DFT results

When antifluorite Mg2Ge in Fm-3m is calculated with AFQMC on the volume (against r²SCAN), the volume correction ΔV/V from AFQMC is -0.2 %.